Computed values

With DFT (r2SCAN), we obtain for MnCo5 in Cmmm a colour CIELAB (L*) of 80, a colour CIELAB (a*) of -2, a colour CIELAB (b*) of -1 and a colour CIELAB (C*) of 2.
With r²SCAN+U, we obtain for AgMn7O12 in Im-3 a colour CIELAB (L*) of 51, a colour CIELAB (a*) of 6, a colour CIELAB (b*) of -3 and a colour CIELAB (C*) of 7.
Calculations on Pd4Pt2Bi in C2/m with DFT (r2SCAN) yield a colour CIELAB (L*) of 84, a colour CIELAB (a*) of 0.00, a colour CIELAB (b*) of 3 and a colour CIELAB (C*) of 3.
Calculations on ReOBr$_4$ in I4/m with r²SCAN+rVV10 yield a colour CIELAB (L*) of 72, a colour CIELAB (a*) of -3, a colour CIELAB (b*) of 21 and a colour CIELAB (C*) of 21.
With DFT (r2SCAN), we obtain for SrSn2 in P63mc a colour CIELAB (L*) of 76, a colour CIELAB (a*) of 3, a colour CIELAB (b*) of -7 and a colour CIELAB (C*) of 8.
With DFT (r2SCAN), we obtain for ScHfAg$_6$ in Pmm2 a colour CIELAB (L*) of 78, a colour CIELAB (a*) of 0.00, a colour CIELAB (b*) of 10 and a colour CIELAB (C*) of 10.
Calculations on Sc$_3$Os$_2$Al in P4/mmm with DFT (r2SCAN) yield a colour CIELAB (L*) of 74, a colour CIELAB (a*) of 1, a colour CIELAB (b*) of -1 and a colour CIELAB (C*) of 1.
With DFT (r2SCAN), we obtain for Ca$_3$Ga$_2$Ge$_4$ in C2/m a colour CIELAB (L*) of 77, a colour CIELAB (a*) of 0.00, a colour CIELAB (b*) of -2 and a colour CIELAB (C*) of 2.
With DFT (r2SCAN), we obtain for ZrRu2Zn in P4/mmm a colour CIELAB (L*) of 69, a colour CIELAB (a*) of -1, a colour CIELAB (b*) of -10 and a colour CIELAB (C*) of 10.
With DFT (r2SCAN), we obtain for HfSiP in P4/nmm a colour CIELAB (L*) of 70, a colour CIELAB (a*) of 0.00, a colour CIELAB (b*) of -8 and a colour CIELAB (C*) of 8.
Calculations on BaCa$_2$Pd$_9$ in R-3m with DFT (r2SCAN) yield a colour CIELAB (L*) of 80, a colour CIELAB (a*) of -1, a colour CIELAB (b*) of 6 and a colour CIELAB (C*) of 6.
With DFT (r2SCAN), we obtain for Ca2Au7Ge2 in C2/m a colour CIELAB (L*) of 84, a colour CIELAB (a*) of 0.00, a colour CIELAB (b*) of 6 and a colour CIELAB (C*) of 6.
With DFT (r2SCAN), we obtain for Mn2CoGe in P4/mmm a colour CIELAB (L*) of 75, a colour CIELAB (a*) of 2, a colour CIELAB (b*) of 1 and a colour CIELAB (C*) of 2.
Calculations on Ag$_5$Zn in Cm with DFT (r2SCAN) yield a colour CIELAB (L*) of 96, a colour CIELAB (a*) of -1, a colour CIELAB (b*) of 2 and a colour CIELAB (C*) of 2.
Calculations on Ag$_2$Ru$_2$O$_7$ in Fd-3m with DFT (r2SCAN) yield a colour CIELAB (L*) of 73, a colour CIELAB (a*) of -3, a colour CIELAB (b*) of 16 and a colour CIELAB (C*) of 16.
Calculations on Sc$_2$MgIn$_5$ in Pbam with DFT (r2SCAN) yield a colour CIELAB (L*) of 86, a colour CIELAB (a*) of 1, a colour CIELAB (b*) of 7 and a colour CIELAB (C*) of 7.
With DFT (r2SCAN), we obtain for TiAlGe in P4/nmm a colour CIELAB (L*) of 76, a colour CIELAB (a*) of 2, a colour CIELAB (b*) of -2 and a colour CIELAB (C*) of 3.
Calculations on Sr2Pd3CuGe4 in P-4m2 with DFT (r2SCAN) yield a colour CIELAB (L*) of 72, a colour CIELAB (a*) of 13, a colour CIELAB (b*) of 7 and a colour CIELAB (C*) of 14.
With DFT (r2SCAN), we obtain for ZrNiSi$_2$ in Cmcm a colour CIELAB (L*) of 78, a colour CIELAB (a*) of 2, a colour CIELAB (b*) of 2 and a colour CIELAB (C*) of 2.
With DFT (r2SCAN), we obtain for NbWMo$_3$ in C2/m a colour CIELAB (L*) of 81, a colour CIELAB (a*) of 1, a colour CIELAB (b*) of -1 and a colour CIELAB (C*) of 2.
With DFT (r2SCAN), we obtain for Pt6Ga8Al in R-3 a colour CIELAB (L*) of 74, a colour CIELAB (a*) of 0.00, a colour CIELAB (b*) of -4 and a colour CIELAB (C*) of 4.
Calculations on URe$_2$ in Cmcm with DFT (r2SCAN) yield a colour CIELAB (L*) of 84, a colour CIELAB (a*) of 0.00, a colour CIELAB (b*) of 2 and a colour CIELAB (C*) of 2.
Calculations on La$_2$IrIn in Cmcm with DFT (r2SCAN) yield a colour CIELAB (L*) of 71, a colour CIELAB (a*) of 5, a colour CIELAB (b*) of 3 and a colour CIELAB (C*) of 5.
With DFT (r2SCAN), we obtain for BaPd6Sb4 in P-6m2 a colour CIELAB (L*) of 74, a colour CIELAB (a*) of 5, a colour CIELAB (b*) of 7 and a colour CIELAB (C*) of 9.
With DFT (r2SCAN), we obtain for Cu$_2$Au$_7$ in P-62m a colour CIELAB (L*) of 83, a colour CIELAB (a*) of 2, a colour CIELAB (b*) of 8 and a colour CIELAB (C*) of 8.
Calculations on YPd$_9$In$_2$ in P4/mmm with DFT (r2SCAN) yield a colour CIELAB (L*) of 82, a colour CIELAB (a*) of -5, a colour CIELAB (b*) of 1 and a colour CIELAB (C*) of 5.
Calculations on klockmannite CuSe with DFT (r2SCAN) yield a colour CIELAB (L*) of 63, a colour CIELAB (a*) of -13, a colour CIELAB (b*) of 16 and a colour CIELAB (C*) of 21.
With DFT (r2SCAN), we obtain for Zr$_3$ZnN in Cmcm a colour CIELAB (L*) of 77, a colour CIELAB (a*) of 1, a colour CIELAB (b*) of 8 and a colour CIELAB (C*) of 8.
With DFT (r2SCAN), we obtain for Ag15InGa4 in P4/mmm a colour CIELAB (L*) of 95, a colour CIELAB (a*) of -5, a colour CIELAB (b*) of 16 and a colour CIELAB (C*) of 17.
With DFT (r2SCAN), we obtain for Sc$_3$HfAl$_8$ in P3m1 a colour CIELAB (L*) of 81, a colour CIELAB (a*) of 0.00, a colour CIELAB (b*) of 2 and a colour CIELAB (C*) of 2.
With DFT (r2SCAN), we obtain for TiCo$_4$Ge$_6$ in I-42m a colour CIELAB (L*) of 74, a colour CIELAB (a*) of 0.00, a colour CIELAB (b*) of 0.00 and a colour CIELAB (C*) of 0.00.
With DFT (r2SCAN), we obtain for Pd$_4$Pt$_5$Ga$_4$ in I4/m a colour CIELAB (L*) of 81, a colour CIELAB (a*) of 0.00, a colour CIELAB (b*) of 5 and a colour CIELAB (C*) of 5.